Computed values

r2SCAN+rVV10 gives La5PTe4 [I4/mmm] a mean interband ε2 from 800 to 2500 nm of 8.4.
r²SCAN gives Nb4GeC2N [P-6m2] a reflectance (450 nm) of 50 %, a reflectance (550 nm) of 52 %, a reflectance (633 nm) of 54 % and a reflectance (650 nm) of 54 %.
r²SCAN gives RhIrZn2 [Cm] a volume of 13.7 Å³ per atom.
r²SCAN predicts that Sc2HfCo5B2 [P4/mbm] has a states at Fermi level with spin-orbit coupling of 0.21 per eV per atom and a cohesive energy with spin-orbit coupling of 5.41 eV/atom.
r²SCAN gives Fr3PdH5 [P4/mbm] a volume of 24.7 Å³ per atom.
r²SCAN gives La6Ru2RhPt [R3] an electrons per atom (filled shells, La 5d) of 2.0, a band centre from the Fermi level (filled shells, La 5d) of -1.94 eV, an electrons per atom (filled shells, La 4f) of 0.2, a band centre from the Fermi level (filled shells, La 4f) of -1.81 eV, an electrons per atom (filled shells, Ru 4d) of 7.5 and a band centre from the Fermi level (filled shells, Ru 4d) of -1.76 eV.
r²SCAN gives Ag2Ru2O7 [C2/m] a Neel temperature of 103 K, a mean field temperature of 460 K, a Curie Weiss temperature of -436 K, a magnon bandwidth of 168 meV, a fastest magnon speed of 67 km/s and a slowest magnon speed of 15 km/s.
r2SCAN shifted to the HSE06 gap gives Na2PuF6 [Immm] a refractive index at long wavelengths of 1.51, an electronic permittivity of 2.28, a refractive index at 589 nm of 1.52, a birefringence at long wavelengths of 0.037, a birefringence at 589 nm of 0.038 and a Abbe number of 58.
r²SCAN gives BaRhAl [Pnma] a field gradient Vzz (Al) of 2.97 ×10²¹ V/m², a field gradient's asymmetry (Al) of 0.02, a quadrupole coupling size (Al) of 10.5 MHz and a highest NQR line (Al) of 3.16 MHz.
r²SCAN predicts that La6Zn7 [R-3m] has an electrons per atom (filled shells, La 5d) of 2.7, a band centre from the Fermi level (filled shells, La 5d) of -1.40 eV, an electrons per atom (filled shells, La 4f) of 0.2, a band centre from the Fermi level (filled shells, La 4f) of -0.83 eV, an electrons per atom (filled shells, Zn 3d) of 10 and a band centre from the Fermi level (filled shells, Zn 3d) of -7.22 eV.
r²SCAN predicts that Mg2ZrZn3 [P4/mmm] has a states at the Fermi level per eV per atom of its element (Zr 4d) of 1.04 and a states at the Fermi level per eV per atom of its element (Zn 3d) of 0.008.
r²SCAN gives PdIn4 [I4/mmm] a colour CIELAB (L*) of 91, a colour CIELAB (a*) of 0.00, a colour CIELAB (b*) of 1 and a colour CIELAB (C*) of 1.
r2SCAN+rVV10 shifted to the HSE06 gap predicts that C7H5Cl5OTi [P-1] has a refractive index at long wavelengths of 1.93, an electronic permittivity of 3.72, a refractive index at 589 nm of 2.03, a birefringence at long wavelengths of 0.273, a birefringence at 589 nm of 0.342 and a Abbe number of 10.
r²SCAN gives La2Ni3AlSn4 [P-4m2] a nearest neighbours (Ni–Sn) of 2.52 Å, a nearest neighbours (Al–Sn) of 2.69 Å and a nearest neighbours (La–Sn) of 3.35 Å.
GW (G₀W₀@r2SCAN) predicts that CaZrGeO5 [P-1] has a calculated least direct gap of 6.50 eV, a quasiparticle weight at valence top of 0.77, a quasiparticle weight at conduction bottom of 0.83, a calculated band gap with spin-orbit coupling of 6.44 eV and a calculated least direct gap with spin-orbit coupling of 6.49 eV.
r²SCAN gives Ni2MnAl [P4/mmm] a mean Bader charge (Ni) of -1.12 e, a mean Bader charge (Mn) of 0.53 e and a mean Bader charge (Al) of 1.72 e.